At the r2SCAN meta-GGA level, ErZnGe (space group P63/mmc) shows a ΔH_f of -0.70 eV/atom.
According to r2SCAN meta-GGA, TmCuS2 (space group Pnma, #62) has a G-modulus of 36 GPa and an E of 95 GPa.
According to HSE06 hybrid DFT, Li2Si2O5 (space group Ccc2) has a computed minimum direct band gap of 7.24 eV.
At the r2SCAN meta-GGA level, CaLaPt2 (space group Amm2, #38) shows a ΔH_f of -1.15 eV/atom.
According to r²SCAN+rVV10, AgCuZnSnSe4 (space group I-4) has an average volume per atom of 24.3 Å^3/atom.
At the r2SCAN meta-GGA level, a (11-1)-oriented surface of LuTiTaO6 (space group P21/c, #14) shows an E_surf of 1.34 J/m^2.
At the HSE06 hybrid DFT level, AgZnInTe3 (space group Cm, #8) shows a computed minimum direct band gap of 1.02 eV.
According to r2SCAN meta-GGA, DyAg7Al5 (space group Imm2, #44) (remark: 4f levels left out) has a computed band gap of 0.00 eV.
At the HSE06 hybrid DFT level, InGaTe (space group P3m1) shows an average volume per atom of 28.1 Å^3/atom.
According to HSE06 hybrid DFT, Ag16ScAl7B8O32 (space group I-4, #82) has an average volume per atom of 11.1 Å^3/atom.
According to r²SCAN+rVV10, Sb2AsSe2 (space group C2/m) has a ΔH_f of -0.05 eV/atom.
At the r2SCAN meta-GGA level, Y4CoGa12 (space group Im-3m, #229) shows a net magnetization of 0.00 μB/atom.
According to r2SCAN meta-GGA, Sc3SiSe2 (space group C2/c, #15) has an average volume per atom of 20.5 Å^3/atom.
According to r2SCAN meta-GGA, Nb2Fe3Al (space group P63/mmc, #194) has a bulk modulus K of 164 GPa.
According to r2SCAN meta-GGA, MgCoGe2 (space group Cmcm, #63) has a G-modulus of 61 GPa and an E of 153 GPa.
At the DFT (PBEsol) level, NbRe (space group Cmmm, #65) shows a bulk modulus K of 284 GPa.
At the r2SCAN meta-GGA level, BaPd2S4 (space group P21/m, #11) shows a mass density of 5.05 g/cc, an E_compound − E_competing phases of -24 meV/atom and an atomization energy per atom of 4.15 eV/atom.
At the r2SCAN meta-GGA level, interstitial H in Ti6N (space group P-31m) shows a binding energy for single-H insertion of 0.78 eV, a lattice volume expansion due to a single hydrogen interstitial of 1.0 Å3 and a change in total cell magnetisation on addition of one hydrogen atom of 0.00 Bohr magnetons.
At the r²SCAN with the RPA's correction level, a neutral Pt vacancy in PtCu (space group P4/mmm) shows a RPA-corrected platinum vacancy formation energy of 1.52 eV.
According to r²SCAN+rVV10, KFeC6O6N3·4H2O (space group P2/c) has a mass density of 2.14 g/cc, an E_compound − E_competing phases of 112 meV/atom and an atomization energy per atom of 4.87 eV/atom.
At the r2SCAN meta-GGA level, a (100)-oriented surface of Ba4CaSn11O16 (space group Pm, #6) shows an E_surf of 0.40 J/m^2.
At the HSE06 hybrid DFT level, GdFeO3-type SmTiO3 (remark: 4f levels left out) shows a computed minimum direct band gap of 2.00 eV.
According to HSE06 hybrid DFT, Y5CuTe4 (space group I4/m, #87) has a ΔH_f of -1.26 eV/atom.
According to r2SCAN meta-GGA, a (010)-oriented surface of Y2Ni2In (space group Cmmm, #65) (no spin) has an E_surf of 1.25 J/m^2.